Within PBEsol, the (10-10) surface of PrAgPb (P6₃mc) (8.4 Å film) (remark: not the ground state) is found to have a workfunction of 4.40 eV.